First-principles data

- tetragonal MoRhCu2 (P4/mmm), using the TiRhCu2 cell parameters: r²SCAN mean distance to the nearest neighbour 2.555 Å, mean distance from the Mo site to its 12 nearest neighbours 2.648 Å